Computed values

Compound & Space group & Method & Result \\
\hline
Br3 Cd1 P1 Zn2 & #6 & DD-RSH-CAM with spin-orbit coupling & computed band-gap energy 3.44 eV \\
Cd3Si6P8 & P4332 & r2SCAN+rVV10 & lowest optical phonon frequency ω_opt(Γ) 51 cm-1; frequency of the highest optical mode at the Γ point (LO–TO splitting included) 525 cm-1 \\